[GGA-PBEsol] (0 1 0)-oriented Pd5Ni4 surface in Immm, No. 71, 8.0 Å thick film: surface energy γ = 2.27 J/m2
[r²SCAN] Rh8Pt, (110) film, about 11 Å thick ({100} on the underlying cubic axes), with Au for the outermost Rh: mean density of states in a window of roughly ±0.2 eV centred on EF = 1.156 states/eV per atom
[HSE] HfZr3Co4 in Pmmm, neutral Hf vacancy, 32-atom cell: mean density of states in a window of roughly ±0.4 eV centred on EF = 0.676 states/eV per atom
[HSE] Cd5ZnS5Se in R3, No. 146: calculated widest gap in the density of states around EF = 2.149 eV, calculated E_LUMO − E_HOMO = 2.149 eV
[rev-vdW-DF2] Co3Ni in Pmmn, No. 59: calculated Eg = 0.00 eV
[r²SCAN] Ru3Sn7 in Im-3m, Os substituting for Ru, 1 in 12: a = 9.408 Å, avg. dopant–NN distance (9 neighbors) = 2.781 Å, relative change in mean atomic volume = 0.095 %
[GGA-PBEsol] Zr2Si in I4/mcm, V substituting for Zr, 1 in 16: mean density of states in a window of roughly ±0.4 eV centred on EF = 0.595 states/eV per atom
[r²SCAN] post-perovskite calcium ruthenium trioxide: refractive index at 193 nm = 1.964, optical extinction coefficient at a wavelength of 193 nm = 1.417
[OFR2] (0 1 0)-oriented Ca2Ga3Al surface in Cm, No. 8, 6.7 Å thick film (remark: doubtful: it includes the strain energy of another functional's geometry): surface energy γ = 0.97 J/m2
[GGA-PBEsol] NpOSe in P4/nmm, No. 129 (remark: doubtful): mean density of states in a window of roughly ±0.4 eV centred on EF = 1.680 states/eV per atom, spin polarization around the Fermi energy = 98.31 %
[DFT-LDA] InGaZnO4 in R3m, Nb substituting for Zn, 1 in 4 (remark: doubtful: the moment doesn't fit the electron count, so bands are partly filled on this k-mesh): total magnetization of the cell = 1.73 Bohr magnetons, max. atomic spin moment ms = 1.201 Bohr magnetons
[r2SCAN-L] (1 0 1)-oriented Sn4SbAs2 surface in I-42m, No. 121, 15.7 Å thick film: mean density of states in a window of roughly ±0.2 eV centred on EF = 0.385 states/eV per atom
[r²SCAN] Mg2InSbN4 in Pmn21, Na substituting for Mg, 1 in 16: calculated widest gap in the density of states around EF = 1.076 eV, calculated E_LUMO − E_HOMO = 0.237 eV
[HSE] SnSi6 in C2/m, neutral Si vacancy (site 4 of 6), 42-atom cell, Sn-rich (remark: doubtful: it includes the strain energy of another functional's geometry): formation enthalpy = 4.38 eV
[PET-OMat-S (machine-learned potential)] YAgTe2 in P-421m, No. 113: C44 = 22.55 GPa, VRH Poisson's ratio = 0.278, longitudinal wave speed cL in a polycrystal = 3.213 km/s, speed of sound (shear waves, polycrystal) = 1.783 km/s, Debye temperature ΘD from the average sound velocity = 190.5 K
[GGA-PBEsol] (0 1 0)-oriented Ag2SnSe2Te surface in Cmc21, No. 36, 11.3 Å thick film: VBM depth below vacuum = 5.19 eV